Calculated properties

We ran r2SCAN on r2SCAN+rVV10 geometries on a Si atom (in C2H8NSi; bonded to 2 H and N, and to O of the surface) of the adsorbed product of the step O-SiH2(NEt2)* → O-SiH2(NHEt)* + CH2=CH2 (earlier: SiH2(NEt2)2 binds at O-H and loses NEt2 as HNEt2) on amorphous SiO₂ with 4.1 OH groups/nm² (coverage 0.69 per nm²) (remark: one small patch, and a learned potential made the glass; the surface is metastable, as it has a lower form; the product may have lower forms) and found that its Bader charge of Si (ground state) is 2.90 e, its Bader charge of Si (with the core hole, counting its charge) is 2.51 e and its adsorbate's gain of Bader electrons with the core hole (which overstates the charge transfer) is 0.23. We ran binary-encounter-Bethe (BEB) theory on G0W0 levels//ωB97X-D3(BJ) on gaseous Ir(hfac) (name: (hexafluoroacetylacetonato)iridium) (remark: not checked against measurements) and found that its total electron-impact ionization cross section at 50 eV is 22.7 Å², its total electron-impact ionization cross section at 70 eV is 25.2 Å², its total electron-impact ionization cross section at 100 eV is 25.9 Å², its total electron-impact ionization cross section at 200 eV is 22.5 Å², its total electron-impact ionization cross section at 500 eV is 14.2 Å² and its total electron-impact ionization cross section at 1000 eV is 8.92 Å². When the etch step HF(g) → F (on 1 Zr) + H (on 1 O) (HF splitting its H-F bond, starting over Zr and O) on hydroxylated monoclinic ZrO₂(1̄11) carrying 2.3 on-top (terminal) OH, 2.3 bridging OH and 2.3 H₂O per square nanometre (1.33 nm² cell) is calculated with r2SCAN+rVV10, the F-H distance at the transition state (a bond that the reaction breaks) is 1.11 Å. We ran r2SCAN+rVV10 on a bilayer of GaSe-type Ga2SSe (Se-Ga-Ga-S from the bottom) on GaSe sliding from AbbA BccB to AbbA CaaC stacking (sites lettered from the bottom, anions in capitals, strained to a common lattice) (remark: not checked against measurements) and found that its interlayer binding energy (in AbbA CaaC stacking) is 14.97 meV/Å², its sliding barrier (out of AbbA CaaC stacking) is 13.01 meV per unit cell, its sliding barrier per area (out of AbbA CaaC stacking) is 1.093 meV/Å² and its sliding barrier (out of AbbA BccB stacking) is 12.74 meV per unit cell. We ran RPBE at r2SCAN's lattice on Ti on Al's site next to interstitial H in wurtzite AlN (P63mc) (charge -1, Cs symmetry) and found that its bond length H-Ti (at the defect) is 1.736 Å. When P on Si's site next to Ti on Si's site in beta-Si3N4 (P63/m) (in its lowest form at each charge) is calculated with HSE06 hybrid DFT (remark: not checked against measurements), the relaxation volume (charge -2, Fermi level at the valence band top) is 11.4 Å³ and the relaxation volume (charge -2, Fermi level at the conduction band bottom) is 6.9 Å³. We ran LAK on r2SCAN geometries on a Ga atom (bonded to 4 O at 1.83 to 1.89 Å) (the lower in coupling of 2 such) in a-InGaZnO (In:Ga:Zn = 1:4:1) (defect-free, quenched sample 3) (remark: such values missed their lab check; a learned potential made the glass) and found that its quadrupole coupling C_Q of ⁷¹Ga is -18.4 MHz. When non-polar orthorhombic (Pbcn) HfO2 with Ti on 12.5% of the cation sites (clamped to the polar phase's (111) plane at +2% biaxial strain, in its own lowest orientation, one quasi-random Hf28Ti4O64 cell) is calculated with r2SCAN meta-GGA (remark: not checked against measurements), the energy relative to the polar Pca21 film is -10.6 meV per formula unit.